Calculated properties

Crystal, Space group, System, Functional, Result
HgH2PO4, P21/c, -, the Bethe-Salpeter equation (on r²SCAN's bands), lowest singlet exciton binding energy from the Bethe–Salpeter equation 1.053 eV; splitting between the lowest singlet and the lowest bright exciton 0.000 meV; energy of the first non-dark singlet exciton relative to the lowest singlet 0.000 meV; total oscillator strength density of the lowest-lying bright exciton 0.20 per nm³; lowest bright exciton oscillator strength for optimally polarised light 0.6 per nm³; ΔEST 775.5 meV
MoO3, "R3, no. 146", gap: G0W0, the Bethe-Salpeter equation (on r²SCAN's bands), lowest singlet exciton binding energy from the Bethe–Salpeter equation 0.981 eV; splitting between the lowest singlet and the lowest bright exciton 246 meV; energy of the first non-dark singlet exciton relative to the lowest singlet 0.000 meV; ΔEST 301.4 meV
AlSbSiO5, "C2/c, no. 15", -, the Bethe-Salpeter equation (on r²SCAN's bands), lowest singlet exciton binding energy from the Bethe–Salpeter equation 0.506 eV; energy of the first non-dark singlet exciton relative to the lowest singlet 225 meV; ΔEST 454.0 meV
B3ON2F, Pnma, -, the Bethe-Salpeter equation (on r²SCAN's bands), lowest singlet exciton binding energy from the Bethe–Salpeter equation 1.360 eV; ΔEST 164.6 meV; lowest bright exciton oscillator strength for optimally polarised light 20.7 per nm³; total oscillator strength density of the lowest-lying bright exciton 6.91 per nm³; energy of the first non-dark singlet exciton relative to the lowest singlet 65 meV; splitting between the lowest singlet and the lowest bright exciton 65 meV
In4Sn(PF6)4Cl2, "C2, no. 5", gap: G0W0, the Bethe-Salpeter equation (on r²SCAN's bands), lowest singlet exciton binding energy from the Bethe–Salpeter equation 1.776 eV; energy of the first non-dark singlet exciton relative to the lowest singlet 78 meV; ΔEST 1147.6 meV
HfSnCl6, "R-3, no. 148", -, the Bethe-Salpeter equation (on r²SCAN's bands), lowest singlet exciton binding energy from the Bethe–Salpeter equation 0.513 eV; splitting between the lowest singlet and the lowest bright exciton 0.000 meV; energy of the first non-dark singlet exciton relative to the lowest singlet 0.000 meV; total oscillator strength density of the lowest-lying bright exciton 1.93 per nm³; lowest bright exciton oscillator strength for optimally polarised light 5.8 per nm³; ΔEST 263.9 meV
Ag2S, Pn-3m, -, the Bethe-Salpeter equation (on r²SCAN's bands), lowest singlet exciton binding energy from the Bethe–Salpeter equation 0.131 eV; ΔEST 16.5 meV; energy of the first non-dark singlet exciton relative to the lowest singlet 131 meV
NdOF, "F-43m, no. 216", -, the Bethe-Salpeter equation (on r²SCAN's bands), lowest singlet exciton binding energy from the Bethe–Salpeter equation 1.235 eV; splitting between the lowest singlet and the lowest bright exciton 99 meV; energy of the first non-dark singlet exciton relative to the lowest singlet 99 meV; total oscillator strength density of the lowest-lying bright exciton 5.87 per nm³; lowest bright exciton oscillator strength for optimally polarised light 5.9 per nm³; ΔEST 158.1 meV
Dy4Mg2ZrGeO12, "P-1, no. 2", gap: G0W0, the Bethe-Salpeter equation (on r²SCAN's bands), lowest singlet exciton binding energy from the Bethe–Salpeter equation 1.078 eV; splitting between the lowest singlet and the lowest bright exciton 0.000 meV; energy of the first non-dark singlet exciton relative to the lowest singlet 0.000 meV; total oscillator strength density of the lowest-lying bright exciton 0.13 per nm³; lowest bright exciton oscillator strength for optimally polarised light 0.4 per nm³; ΔEST 150.9 meV
BNH, "Cm, no. 8", -, the Bethe-Salpeter equation (on r²SCAN's bands), lowest singlet exciton binding energy from the Bethe–Salpeter equation 1.179 eV; splitting between the lowest singlet and the lowest bright exciton 0.000 meV; energy of the first non-dark singlet exciton relative to the lowest singlet 0.000 meV; total oscillator strength density of the lowest-lying bright exciton 9.47 per nm³; lowest bright exciton oscillator strength for optimally polarised light 28.4 per nm³; ΔEST 148.4 meV
Mg5Zn(NO3)(OH)7F4, "P21, no. 4", -, the Bethe-Salpeter equation (on r²SCAN's bands), lowest singlet exciton binding energy from the Bethe–Salpeter equation 3.055 eV; energy of the first non-dark singlet exciton relative to the lowest singlet 3055 meV; ΔEST 505.4 meV
BONH2, "P-1, no. 2", -, the Bethe-Salpeter equation (on r²SCAN's bands), lowest singlet exciton binding energy from the Bethe–Salpeter equation 1.958 eV; ΔEST 212.4 meV; lowest bright exciton oscillator strength for optimally polarised light 25.5 per nm³; total oscillator strength density of the lowest-lying bright exciton 8.51 per nm³; energy of the first non-dark singlet exciton relative to the lowest singlet 125 meV; splitting between the lowest singlet and the lowest bright exciton 125 meV
Mg11Zn(NO3)2(OH)14F8, "P1, no. 1", -, the Bethe-Salpeter equation (on r²SCAN's bands), lowest singlet exciton binding energy from the Bethe–Salpeter equation 3.500 eV; ΔEST 458.4 meV; energy of the first non-dark singlet exciton relative to the lowest singlet 2674 meV
Rb2MgI2Cl2, "I4/mmm, no. 139", -, the Bethe-Salpeter equation (on r²SCAN's bands), lowest singlet exciton binding energy from the Bethe–Salpeter equation 0.634 eV; splitting between the lowest singlet and the lowest bright exciton 0.000 meV; energy of the first non-dark singlet exciton relative to the lowest singlet 0.000 meV; ΔEST 100.5 meV
BaPdP2O7, "C2/c, no. 15", -, the Bethe-Salpeter equation (on r²SCAN's bands), lowest singlet exciton binding energy from the Bethe–Salpeter equation 2.495 eV; splitting between the lowest singlet and the lowest bright exciton 1860 meV; energy of the first non-dark singlet exciton relative to the lowest singlet 1670 meV; total oscillator strength density of the lowest-lying bright exciton 0.21 per nm³; lowest bright exciton oscillator strength for optimally polarised light 0.6 per nm³; ΔEST 872.2 meV
PbHfO3, R-3, gap: HSE06, the Bethe-Salpeter equation (on r²SCAN's bands), lowest singlet exciton binding energy from the Bethe–Salpeter equation 0.686 eV; splitting between the lowest singlet and the lowest bright exciton 0.000 meV; energy of the first non-dark singlet exciton relative to the lowest singlet 0.000 meV; total oscillator strength density of the lowest-lying bright exciton 6.22 per nm³; lowest bright exciton oscillator strength for optimally polarised light 9.3 per nm³; ΔEST 374.7 meV